Simulation summary

r²SCAN gives ZnSnO3 [C2/m] a formation enthalpy of -1.73 eV atom⁻¹.